{"compound": "tetragonal barium peroxide (100)", "space_group": "I4/mmm", "system": "15.1 Å slab", "method": "DFT (LDA)", "electron affinity χ [eV]": 1.76}
{"compound": "intermetallic RuIr7", "space_group": "Fm-3m", "system": "Ni-for-Ir substitution (Ni_Ir) (next to 12 Ir), 1 out of 28", "method": "DFT-r2SCAN", "D(E) averaged from about 0.4 eV below to about 0.4 eV above EF [states/eV per atom]": 0.940}
{"compound": "AuCu2GeTe4", "space_group": "I-42m", "system": "neutral native Ge interstitial (Ge_i), calculated in a cell of 32 atoms", "method": "r2SCAN+SOC", "D(E) averaged from about 0.4 eV below to about 0.4 eV above EF [states/eV per atom]": 0.294}
{"compound": "intermetallic HfIn2", "system": "slab model of the (010) surface, about 14 Å thick, with tin in place of the outermost indium", "method": "DFT-HSE06", "calculated E_gap [eV]": 0.00}
{"compound": "Ag2HgSnS3Te (010)", "space_group": "Cm", "system": "12.3 Å slab", "method": "DFT-r2SCAN", "ionization energy [eV]": 6.05}
{"compound": "intermetallic AuCu3Sn4", "space_group": "P-3m1", "system": "neutral Cu-on-Au antisite defect (Cu_Au), vs. pure elements, 48 atoms/cell", "method": "DFT-PBEsol", "defect formation enthalpy ΔHf [eV]": 0.44}
{"compound": "intermetallic AgCu", "space_group": "R-3m", "system": "Cd-for-Ag substitution (Cd_Ag) (site 3 of 3), dopant: Cd, 20%", "method": "DFT-r2SCAN", "lattice constant a [Å]": 2.795, "unit cell dimension c [Å]": 65.98, "average nearest-neighbor distance at the 12-coordinate dopant site [Å]": 2.926, "ΔV/V (per-atom volumes) [%]": 2.297}
{"compound": "calcium lanthanum palladium phosphide CaLaPd5P2", "space_group": "P4/mmm", "system": "Ba-for-Ca substitution (Ba_Ca), 1 out of 4", "method": "r2SCAN+SOC", "D(E) averaged from about 0.4 eV below to about 0.4 eV above EF [states/eV per atom]": 0.257}